{"formula": "gaseous Mo(NtBu)2F2", "case": "name: bis(tert-butylimido)difluoromolybdenum", "xc": "binary-encounter-Bethe (BEB) theory on G0W0 levels//ωB97X-D3(BJ)", "remark": "not checked against measurements", "70 eV total electron ionisation (EI) cross-section [Å²]": 33.4, "100 eV total electron ionisation (EI) cross-section [Å²]": 33.1, "200 eV total electron ionisation (EI) cross-section [Å²]": 27.0, "500 eV total electron ionisation (EI) cross-section [Å²]": 16.2, "1000 eV total electron ionisation (EI) cross-section [Å²]": 9.91}
{"formula": "gaseous WHEt5", "case": "name: pentaethylhydridotungsten", "xc": "binary-encounter-Bethe (BEB) theory on G0W0 levels//ωB97X-D3(BJ)", "remark": "not checked against measurements", "70 eV total electron ionisation (EI) cross-section [Å²]": 39.6, "100 eV total electron ionisation (EI) cross-section [Å²]": 37.9, "200 eV total electron ionisation (EI) cross-section [Å²]": 29.3, "500 eV total electron ionisation (EI) cross-section [Å²]": 16.9, "1000 eV total electron ionisation (EI) cross-section [Å²]": 10.2}
{"formula": "gaseous PH(tBu)", "case": "name: (tert-butyl)hydridophosphorus", "xc": "binary-encounter-Bethe (BEB) theory on G0W0 levels//ωB97X-D3(BJ)", "remark": "not checked against measurements", "70 eV total electron ionisation (EI) cross-section [Å²]": 16.1, "100 eV total electron ionisation (EI) cross-section [Å²]": 15.3, "200 eV total electron ionisation (EI) cross-section [Å²]": 11.8, "500 eV total electron ionisation (EI) cross-section [Å²]": 6.74, "1000 eV total electron ionisation (EI) cross-section [Å²]": 4.04}
{"formula": "gaseous V(SMe)4", "case": "name: tetrakis(methanethiolato)vanadium", "xc": "binary-encounter-Bethe (BEB) theory on Hartree-Fock orbitals with an ωB97M-V threshold", "remark": "not checked against measurements; its ionization threshold is unsure", "70 eV total electron ionisation (EI) cross-section [Å²]": 29.3, "100 eV total electron ionisation (EI) cross-section [Å²]": 28.0, "200 eV total electron ionisation (EI) cross-section [Å²]": 21.7, "500 eV total electron ionisation (EI) cross-section [Å²]": 12.5, "1000 eV total electron ionisation (EI) cross-section [Å²]": 7.54}
{"formula": "gaseous Ga(OiPr)", "case": "name: isopropoxogallium", "xc": "binary-encounter-Bethe (BEB) theory on G0W0 levels//ωB97X-D3(BJ)", "remark": "not checked against measurements", "70 eV total electron ionisation (EI) cross-section [Å²]": 13.8, "100 eV total electron ionisation (EI) cross-section [Å²]": 13.5, "200 eV total electron ionisation (EI) cross-section [Å²]": 11.1, "500 eV total electron ionisation (EI) cross-section [Å²]": 6.79, "1000 eV total electron ionisation (EI) cross-section [Å²]": 4.23}
{"formula": "gaseous Te(SH)", "case": "name: (sulfanyl)tellurium", "xc": "binary-encounter-Bethe (BEB) theory on G0W0 levels//ωB97X-D3(BJ)", "remark": "not checked against measurements", "70 eV total electron ionisation (EI) cross-section [Å²]": 9.91, "100 eV total electron ionisation (EI) cross-section [Å²]": 8.98, "200 eV total electron ionisation (EI) cross-section [Å²]": 6.45, "500 eV total electron ionisation (EI) cross-section [Å²]": 3.50, "1000 eV total electron ionisation (EI) cross-section [Å²]": 2.05}
{"formula": "gaseous Si(OH)(OEt)", "case": "name: ethoxo(hydroxo)silicon", "xc": "binary-encounter-Bethe (BEB) theory on G0W0 levels//ωB97X-D3(BJ)", "remark": "not checked against measurements", "70 eV total electron ionisation (EI) cross-section [Å²]": 12.6, "100 eV total electron ionisation (EI) cross-section [Å²]": 12.4, "200 eV total electron ionisation (EI) cross-section [Å²]": 10.0, "500 eV total electron ionisation (EI) cross-section [Å²]": 5.94, "1000 eV total electron ionisation (EI) cross-section [Å²]": 3.62}
{"formula": "gaseous In(O2CH)2", "case": "name: bis(formato)indium", "xc": "binary-encounter-Bethe (BEB) theory on G0W0 levels//ωB97X-D3(BJ)", "remark": "not checked against measurements", "70 eV total electron ionisation (EI) cross-section [Å²]": 13.9, "100 eV total electron ionisation (EI) cross-section [Å²]": 14.2, "200 eV total electron ionisation (EI) cross-section [Å²]": 12.3, "500 eV total electron ionisation (EI) cross-section [Å²]": 7.80, "1000 eV total electron ionisation (EI) cross-section [Å²]": 4.89}
{"formula": "gaseous CClBrI2", "case": "name: bromochlorodiiodomethane", "xc": "binary-encounter-Bethe (BEB) theory on G0W0 levels//ωB97X-D3(BJ)", "remark": "not checked against measurements", "70 eV total electron ionisation (EI) cross-section [Å²]": 20.2, "100 eV total electron ionisation (EI) cross-section [Å²]": 18.7, "200 eV total electron ionisation (EI) cross-section [Å²]": 13.9, "500 eV total electron ionisation (EI) cross-section [Å²]": 7.68, "1000 eV total electron ionisation (EI) cross-section [Å²]": 4.55}